Computed values

Task: estimate the diffusion Monte Carlo on cohesion (with LDA's fixed nodes, against r2SCAN) result for tetragonal Ca1 O4 Se1 (I41/a).
Answer: change in cohesive energy on going from DFT to diffusion QMC -0.06 eV per atom

Q: What does diffusion Monte Carlo on cohesion (with LDA's fixed nodes, against r2SCAN) give for cubic Be3P2 (beryllium phosphide) (Ia-3)?
A: The change in cohesive energy on going from DFT to diffusion QMC is -0.31 eV per atom.

Q: What does diffusion Monte Carlo on cohesion (with LDA's fixed nodes, against r2SCAN+rVV10) give for H (P63/mmc)?
A: The change in cohesive energy on going from DFT to diffusion QMC is 0.04 eV per atom.

Q: What does diffusion Monte Carlo on cohesion (with LDA's fixed nodes, against r2SCAN) give for alpha-BeH2?
A: The change in cohesive energy on going from DFT to diffusion QMC is -0.11 eV per atom.

Task: estimate the diffusion Monte Carlo on cohesion (with LDA's fixed nodes, against r2SCAN) result for KMgSb (P4/nmm).
Answer: change in cohesive energy on going from DFT to diffusion QMC -0.05 eV per atom

Task: estimate the diffusion Monte Carlo on cohesion (with LDA's fixed nodes, against r2SCAN) result for α-LiAlO2 (R-3m).
Answer: change in cohesive energy on going from DFT to diffusion QMC -0.01 eV per atom

Task: estimate the diffusion Monte Carlo on cohesion (with LDA's fixed nodes, against r2SCAN) result for Sr4Al6O12S (I-43m).
Answer: change in cohesive energy on going from DFT to diffusion QMC -0.05 eV per atom

Task: estimate the diffusion Monte Carlo on cohesion (with LDA's fixed nodes, against r2SCAN+rVV10) result for CsICl2 (R-3m).
Answer: change in cohesive energy on going from DFT to diffusion QMC -0.11 eV per atom